According to r²SCAN+rVV10, a randomly mixed alloy of Ba₀.₇₆₂Ca₂.₂₃₈SnO [Pm-3m, No. 221] has a ⟨dNN(Ba–O)⟩ of 2.66 Å and a ⟨dNN(Ca–O)⟩ of 2.44 Å.
At the r²SCAN with HSE06 band edges level, Fe on Mg's site in rock-salt MgSe [Fm-3m] shows a ZPL of the conduction-band-to-defect transition (initial charge state +1) of 1.78 eV, a Franck-Condon shift dFC for capture of an electron by a center of charge +1 of 0.38 eV, a mean energy of the phonons coupled to electron capture by a center of charge +1 of 32 meV, a lower bound on the electron–phonon coupling strength (Huang–Rhys S) for electron capture at defect charge +1 of 11.8, a classical activation energy for non-radiative electron capture by a centre of charge +1 of 1.27 eV and an emission peak energy for radiative electron capture in charge state +1 of 1.40 eV.
According to HSE06 hybrid DFT, the point defect In_Cd in brannerite-type CdV₂O₆ [C2/m, No. 12] (remark: further charges may be stable) has a charge-state transition level (0/+) referenced to the VBM of 2.53 eV and a donor ionization energy (0/+) of 1.16 eV.
According to r²SCAN with HSE06 band edges, the point defect Cl_O in rhombohedral Sc₆WO₁₂ [R-3, No. 148] (18f site at (0.02, 0.18, 0.88)) (remark: further charges may be stable) has a free-to-bound emission linewidth at 300 K (hole capture in charge state 0) of 0.67 eV.
According to r2SCAN meta-GGA, the (10-10) trigonal Ca₃Al₃TaSi₂O₁₄ surface [P321, No. 150] (O termination above Ca) has an outward shift δz of outer O atoms with respect to mid-slab of -0.10 Å.
At the r2SCAN meta-GGA level, the (101) surface of Cu2ZnSnS4 [I-42m] (ending in half a plane of Zn over S) shows an outward shift δz of outer Zn atoms with respect to mid-slab of -1.11 Å.
According to r²SCAN with HSE06 band edges, the point defect V_Sb in monoclinic Sr₂ScSbO₆ [P2₁/c, No. 14] (at the allowed chemical potentials that minimize its formation energy) (remark: further charges may be stable) has a defect formation enthalpy with the Fermi energy at midgap of 3.52 eV.
According to r2SCAN meta-GGA, the (110) cubic YV₂Al₂₀ surface [Fd-3m, No. 227] (4.5 Al (out of 5 Al) termination above 2 Al) has a vacuum work function of 4.1 eV.
At the r2SCAN meta-GGA level, the (01-11) surface of Li3PrBi2 [P-3m1] (ending in Li over Li and Bi) shows a vacuum work function of 2.5 eV.
At the r2SCAN meta-GGA level, the (100) tetragonal Sc₅Ir₄Si₁₀ surface [P4/mbm, No. 127] (half a layer of ScSi₂ termination above Ir) shows an E_surf of 1.8 J/m².
At the r2SCAN meta-GGA level, V_Ti-mediated Hf_Ti diffusion in rutile TiO₂ (q=-4) shows an energy barrier for migration along [0 0 1] of 2.37 eV, a maximum E_saddle among steps that move the dopant of 2.37 eV and an upper bound on the 3D migration barrier of 3.16 eV.
According to HSE06 hybrid DFT, the point defect Cl_O in rhombohedral Sr₂Zr₇O₁₆ [R-3, No. 148] (18f site at (0.01, 0.28, 0.96)) (remark: further charges may be stable) has a charge-state transition level (-/+) referenced to the VBM of 4.54 eV and a charge-state transition level (-/+) under the CBM of 1.13 eV.
According to r2SCAN meta-GGA, the (011) orthorhombic Dy₂CuGe₆ surface [Amm2, No. 38] (half a layer of Ge termination above Ge and Ge) has a vacuum work function of 4.4 eV.
At the r2SCAN meta-GGA level, a neutral Sc vacancy in Sc2ZrN2 [Immm] (Sc-rich) shows an unrelaxed formation energy E_f of 4.36 eV and a total magnetic moment change ΔM of 0.0 μ_B.
At the r²SCAN with HSE06 band edges level, the point defect Cd_S in tetragonal Cd₃BeS₄ [I-42m, No. 121] (at the allowed chemical potentials that minimize its formation energy) shows a defect formation enthalpy with the Fermi energy at midgap of 1.42 eV.
According to r2SCAN meta-GGA, the (0001) hexagonal Zr₅ZnSb₃ surface [P6₃/mcm, No. 193] (ZrZn (out of Zr₂Zn) termination above Zr₃Sb₃) has a vacuum work function of 3.3 eV.
At the DD-RSH-CAM level, the point defect Hᵢ in tetragonal PrOBr [P4/nmm, No. 129] (remark: 4f levels left out) shows a charge-state transition level (-/+) referenced to the VBM of 4.23 eV and a charge-state transition level (-/+) under the CBM of 2.19 eV.
According to r²SCAN+U, tetragonal Ag₂CoF₆ [P4₂/mnm, No. 136] has a Co–F nearest-neighbor distance of 1.84 Å and an Ag–F nearest-neighbor distance of 2.18 Å.
At the HSE06 hybrid DFT level, P diffusing interstitially in zinc blende BAs (q=+1) (remark: this method missed its lab check) shows a migration energy for three-dimensional diffusion of 1.32 eV.
At the r²SCAN+U level, the (0001) hexagonal BaFe₄O₇ surface [P6₃/m, No. 176] (Fe termination above 3 O, from the bulk band edges) shows a valence band maximum below the vacuum level of 5.0 eV.
According to r2SCAN meta-GGA, the (001) triclinic Ba₃Sb₂O₆ surface [P-1, No. 2] (Ba termination above Sb) has an E_surf of 0.2 J/m².
According to r2SCAN meta-GGA, the (20-1) surface of Sr2ZnRuO6 [C2/m] (ending in half a plane of Zn over SrO2) has an E_surf of 1.0 J/m².
At the r2SCAN meta-GGA level, the (10-11) rhombohedral Zr₂CO surface [R-3m, No. 166] (half a layer of O termination above Zr) shows a direction-averaged surface stress (tensile positive) of 0.7 N/m.
At the r²SCAN+rVV10 with HSE06 band edges level, the point defect Se_Mo in trigonal Mo₂SeS₃ [P3m1, No. 156] (1b site (1/3, 2/3, 0.49), under the growth conditions most favorable for the defect) shows a defect formation enthalpy with the Fermi energy at midgap of 3.88 eV.